Mg solute atom at the [001] symmetric tilt Σ5 (210) grain boundary in face-centred cubic Al, substituting for Al 2.9 Å from the boundary plane, one solute atom per 0.89 nm² | DFT (r2SCAN) (remark: this method missed its lab check) | impurity segregation energy with respect to the substitutional position in bulk Al (negative = attractive) -0.05 eV
GeS2 with an amorphous structure, reaction Ge-S + H2 → Ge-H + H-S of one molecule with one Ge-S bond, at one 2.22 Å bond picked as typical, with the attacked Ge bonded to 4 S, and the leaving S to 2 Ge at an angle of 106° to the bond | PBE0-D3(BJ) on r²SCAN+rVV10 geometries (remark: barely checked against measurements; a learned potential made the glass; probably about 0.2 eV too low, to judge by coupled cluster on molecules) | E(TS) − E(free molecule) − E(empty glass) 2.04 eV | ΔE‡ relative to the molecule's lowest minimum beside the bond 2.17 eV
O interstitial in an amorphous In-Zn mixed oxide (In:Zn = 1:3 by moles of metal), mean over sites | DD-PBE0 (remark: a learned potential made the glass; not checked against measurements; it may sooner change its charge at most sites; a lower hop is often missed) | lowest single-hop barrier (charge 0, the O-O bond passes to another pair of O) 1.49 eV
a-In–Ga–Zn–O with cation ratio In:Ga:Zn = 2:1:3, O atom (bonded to 2 In, 1 Ga and 1 Zn; 3.84 Å from the defect) at interstitial H (charge -1; as H on metal; nearest metals Zn at 1.9 Å, In at 1.9 Å, Zn at 2.1 Å, Zn at 2.2 Å and In at 3.4 Å) | DFT (r2SCAN) (remark: such values missed their lab check; a learned potential made the glass; usually not the lowest form at this charge; includes a lasting rearrangement of the glass) | C_Q(¹⁷O) 1.84 MHz | electric-field-gradient (EFG) asymmetry η 0.89
Zr in P63/mmc, hexagonal, F interstitial, under 1 bar of F2, if no compound forms | r²SCAN+rVV10 on rescaled r²SCAN geometries (remark: not checked against measurements; beyond the dilute limit, so only a formal value) | log10 of the fluorine solubility (atoms per host atom) at 100 °C 54.2 | log10 of the fluorine solubility (atoms per host atom) at 400 °C 28.2 | log10 of the fluorine solubility (atoms per host atom) at 800 °C 16.2
an extra Mo atom in amorphous SiO2 of ordinary density, built by bond switching, charge +3, Fermi level at mid-gap, mean over cells' lowest sites | DD-PBE0 on r²SCAN geometries (remark: not checked against measurements; the glass is a bond-switching model) | solution energy relative to a free Mo atom 1.27 eV
amorphous InGa3Zn2O8 with an amorphous Al2O3 overlayer, Al atom (bonded to 4 O at 1.73 to 1.80 Å; 3.3 Å from the defect's centre; 2.2 Å into the amorphous Al2O3 from the interface) at an O vacancy (charge 0; 1.2 Å into the amorphous Al2O3 from the interface) in a stack | PBEsol ΔSCF on HSE06 geometries (remark: atoms' shifts narrowly missed their lab check; one small model of the interface; includes a wider rearrangement of the stack; atoms move off their sites; the frozen core made Al's shifts 12% off in test molecules) | Al 2p core-level shift relative to the same atom in the defect-free structure 0.46 eV | initial-state Al 2p binding energy shift relative to the same atom in the defect-free structure 0.53 eV | core-hole screening contribution to the Al 2p shift with respect to the same atom in the absence of the defect -0.07 eV
gas-phase abstraction pathway from SiF4 + GeH3 to SiF3 + GeH3F | PW6B95-D3(BJ)//ωB97X-D3(BJ) | ΔH_r(T = 298 K) 144.8 kJ/mol
reaction Ru(EtCp)(dmpd)* → Ru(dmpd)* + (EtCp)* on Ru(10-15) precovered with 5.9 O per nm², 1.69 nm² cell, dmpd: 2,4-dimethylpentadienyl | harmonic transition-state theory on rev-vdW-DF2 (remark: this method missed its lab check on clean surfaces' barriers; the barrier may be far too high, as the path may not begin at the reactant's lowest pose; the layer rearranges into a higher form than its reference, and a lower one may exist; the search may have missed a lower arrangement of the layer; may be too fast, as any rise to the separated fragments isn't counted) | log10 γ (reaction probability per gas-phase collision with the surface, no blocking by the layer, 300 °C) 0.0
alpha-quartz GeO2 in P3121, Y on Ge's site next to a vacancy of O, charge 0, spin 1/2, about C1 symmetry, nucleus: O with 2 Ge at 1.79 to 1.82 Å and 1 Y at 2.62 Å, part of the defect, 1.82 Å from the atom with the most spin | hybrid DFT (HSE06) (remark: this charge is never the stable one) | ¹⁷O principal hyperfine coupling constant (smallest in magnitude) -35.4 MHz | ¹⁷O A-tensor eigenvalue of intermediate magnitude -36.8 MHz | largest-magnitude principal value of the ¹⁷O hyperfine tensor -99.3 MHz | A_iso^core(¹⁷O) 16.9 MHz
a-In–Ga–Zn–O with cation ratio In:Ga:Zn = 2:1:2, O atom (bonded to 2 In and 1 Zn; 3.35 Å from the defect) at interstitial H (charge -1; as H on metal; nearest metals Zn at 1.7 Å, Zn at 1.8 Å, In at 3.0 Å, Ga at 3.0 Å and In at 3.2 Å) | DFT (r2SCAN) (remark: not checked against measurements; a learned potential made the glass; usually not the lowest form at this charge; without the cell's charged background, about 0.2 eV higher per unit of positive charge; with the core hole its sign may differ) | O 1s BE shift (initial state only) vs. mean O BE of the defect-free film -0.13 eV | initial-state contribution to the O 1s binding energy shift, referenced to the same atom with no defect present 0.11 eV
bare Pt(111) slab, C atom (in C11H10Co2O5; bonded to O and Co; C-O 1.14 Å, C-Co 1.72 Å) of the adsorbed product of the step CCTBA → CO* + C11H10Co2O5* (CCTBA dissociates at its Co-C bond), coverage 0.94 per nm² | r²SCAN on r²SCAN+rVV10 geometries (remark: the program warned about the relaxation's electronic state; the product may have lower forms) | ground-state partial charge on C from Bader analysis 1.07 e | net Bader charge of the core-ionized carbon atom, core-hole charge included 0.41 e | Bader electron gain ΔN of the adsorbate in response to core ionization (overestimates the transferred charge) 0.98